At the DFT (PBE) level, ordered In0.75Ga0.25Sb0.25As0.75 (No. 160) (+1% biaxial strain in the (0001) plane) shows a strain-induced change in total energy of 1.844 meV/atom and an average in-plane normal stress (+ tensile, − compressive) of 1.002 GPa.
According to MACE-MPA-0 (machine-learned potential), Cu2CaO2 (No. 141) (+0.8% uniaxial strain along [110]) has a strain-induced change in total energy of 0.161 meV/atom and a uniaxial stress σ (positive in tension) of 0.474 GPa.
According to DFT (PBEsol), Au2Li (No. 164) (+1.2% biaxial strain in the (0001) plane) (remark: doubtful) has a strain-induced change in total energy of 4.420 meV/atom.
At the rigid-ion Morse (force field) level, ordered Ba0.5Ca0.5TiO3 (No. 123) (+6.75% shear strain between [110] and [001]) shows a strain-induced change in total energy of 20.61 meV/atom and a stress in shear of 8.095 GPa.
At the MACE-MPA-0 (machine-learned potential) level, C14 Laves phase Fe2Ti (+3% uniaxial strain along [11-20]) shows a strain-induced change in total energy of 6.458 meV/atom and a uniaxial stress σ (positive in tension) of 5.428 GPa.
At the rigid-ion Morse (force field) level, MgZn3O4 (Cm) (+2.4% biaxial strain in the (100) plane) shows a strain-induced change in total energy of 5.741 meV/atom and an average in-plane normal stress (+ tensile, − compressive) of 2.731 GPa.
According to PET-MAD-S 1.6 (machine-learned potential), VTa3O10 (No. 6) (-3% biaxial strain in the (001) plane) has a strain-induced change in total energy of 24.56 meV/atom and an average in-plane normal stress (+ tensile, − compressive) of -10.82 GPa.
According to DFT (LDA), MoSSe (No. 187) (+1.5% biaxial strain in the (0001) plane, other dimensions held) has a strain-induced change in total energy of 6.500 meV/atom and an average in-plane normal stress (+ tensile, − compressive) of 3.804 GPa.
According to PET-OMat-S (machine-learned potential), low quartz (SiO2) (+1.6% biaxial strain in the (0001) plane, other dimensions held) has a strain-induced change in total energy of 2.006 meV/atom and an average in-plane normal stress (+ tensile, − compressive) of 1.452 GPa.
According to DFT (LDA), Sn3SSe2 (Cmmm) (+2.4% shear strain between [100] and [001]) has a strain-induced change in total energy of 0.943 meV/atom and a stress in shear of 0.506 GPa.
At the DFT (PBEsol) level, InCo2Sb (No. 4) (+1.5% uniaxial strain along [001]) shows a strain-induced change in total energy of 1.319 meV/atom and a uniaxial stress σ (positive in tension) of 1.881 GPa.
According to DFT (PBE), Al2NP (No. 156) (+1.2% uniaxial strain along [1-100]) has a strain-induced change in total energy of 0.983 meV/atom and a uniaxial stress σ (positive in tension) of 1.825 GPa.
According to MACE-MPA-0 (machine-learned potential), a sheet of ordered PbS0.5Se0.5 (+4% uniaxial strain along a shortest lattice vector) has a strain-induced change in total energy of 6.355 meV/atom and a uniaxial stress (tension positive) of 1.078 N/m.
At the rigid-ion Morse (force field) level, ordered BaZr0.5Ti0.5O3 (No. 38) (+1.5% biaxial strain in the (001) plane) (remark: doubtful) shows a strain-induced change in total energy of 6.267 meV/atom and an average in-plane normal stress (+ tensile, − compressive) of 4.736 GPa.
According to MACE-MPA-0 (machine-learned potential), ordered Li3Cd0.5Zn0.5 (No. 166) (-2.4% biaxial strain in the (0001) plane) has a strain-induced change in total energy of 3.231 meV/atom and an average in-plane normal stress (+ tensile, − compressive) of -1.257 GPa.
According to DFT (PBEsol), ordered PbS0.5Te0.5 (No. 12) (+3% uniaxial strain along [001]) has a strain-induced change in total energy of 4.390 meV/atom and a uniaxial stress σ (positive in tension) of 1.640 GPa.
According to PET-OMAD-S (machine-learned potential), ordered CsAuBr1.5Cl1.5 (No. 42) (-3.6% biaxial strain in the (100) plane, other dimensions held) (remark: doubtful: this method may have relaxed the cell to another structure than the given one) has a strain-induced change in total energy of 3.622 meV/atom and an average in-plane normal stress (+ tensile, − compressive) of -1.591 GPa.
According to SevenNet-l3i5 (machine-learned potential), orthorhombic CrB (+1.6% biaxial strain in the (001) plane) has a strain-induced change in total energy of 6.168 meV/atom and an average in-plane normal stress (+ tensile, − compressive) of 7.270 GPa.
According to GFN1-xTB (tight binding), Pb5Se3Te2 (C2/m) (-2.4% biaxial strain in the (0001) plane) has a strain-induced change in total energy of 8.413 meV/atom and an average in-plane normal stress (+ tensile, − compressive) of -1.977 GPa.
According to LAK, Pb3SnS4 (P4/mmm) (+2.4% biaxial strain in the (110) plane, other dimensions held) has a strain-induced change in total energy of 12.75 meV/atom and an average in-plane normal stress (+ tensile, − compressive) of 2.867 GPa.
At the DFT (LDA) level, ordered In0.5Ga0.25Al0.25Sb (No. 160) (-1% uniaxial strain along [11-20]) shows a strain-induced change in total energy of 0.653 meV/atom and a uniaxial stress σ (positive in tension) of -0.697 GPa.
According to PET-OMat-S (machine-learned potential), a sheet of MgFeClBr3 (+1% uniaxial strain in its plane, at right angles to a shortest lattice vector) has a strain-induced change in total energy of 0.403 meV/atom and a uniaxial stress (tension positive) of 0.310 N/m.
At the DFT (PBEsol) level, wurtzite InN (-4.5% biaxial strain in the (10-10) plane) shows a strain-induced change in total energy of 42.88 meV/atom and an average in-plane normal stress (+ tensile, − compressive) of -9.852 GPa.
According to DFT (PBEsol), GeSi5C6 (No. 156) (-3% biaxial strain in the (0001) plane) has a strain-induced change in total energy of 37.05 meV/atom and an average in-plane normal stress (+ tensile, − compressive) of -19.50 GPa.